* GaAlGeSiAs2 (space group P6_3mc): r2SCAN+rVV10 net magnetization 0.00 Bohr magnetons per atom
* Li16Cu5Al11 (space group P-4m2): DFT-r2SCAN net magnetization 0.00 Bohr magnetons per atom
* magnesium zirconium nitride (Mg4ZrN4) (space group P-1): DFT-HSE06 net magnetization 0.00 Bohr magnetons per atom
* sodium indium antimonide (NaInSb2) (space group P2_1): r2SCAN+rVV10 net magnetization 0.00 Bohr magnetons per atom
* LiCaBr3Cl2 (space group Ima2): HSEsol net magnetization 0.00 Bohr magnetons per atom
* intermetallic Mg2OsAg (space group Fm-3m): DFT-r2SCAN net magnetization 0.00 Bohr magnetons per atom
* Al2TeO6 (space group Pbcn): DFT-r2SCAN net magnetization 0.00 Bohr magnetons per atom
* ruthenium aluminum silicide (Ru2AlSi) (space group Fm-3m): DFT-r2SCAN net magnetization 0.00 Bohr magnetons per atom
* Sr4Mg8In3Ga3Al2N16 (space group Pm): DFT-r2SCAN net magnetization 0.00 Bohr magnetons per atom
* Po3Se4 (space group P2/c): r2SCAN+rVV10 (remark: the magnetic order is undecided) net magnetization 0.11 Bohr magnetons per atom
* intermetallic TiV2W (space group Fm-3m): DFT-r2SCAN net magnetization 0.69 Bohr magnetons per atom
* intermetallic La6Co2Ga (space group Immm): DFT-r2SCAN (remark: the magnetic order is undecided) net magnetization 0.00 Bohr magnetons per atom